According to r²SCAN+rVV10, the reaction Ru(dmbd)(CO)3 → Ru(dmbd)(CO)2* + CO (Ru(dmbd)(CO)3 = tricarbonyl(2,3-dimethylbutadiene)ruthenium) at a full inhibitor layer of acetic acid (bound by AcOH + NH2* → C2H3O2* + NH3; 4.3 per nm²), less one molecule per cell, on NH2/NH-terminated amorphous Si3N4 (4.3 NH2/nm², 4.3 NH/nm²) (1.16 nm² cell) (remark: an unconfirmed saddle; one patch of a glass that a learned potential made; the slab has a lower form) has a transition-state Ru–N distance (reacting atoms) of 2.81 Å and a transition-state Ru–C distance (reacting atoms) of 2.61 Å.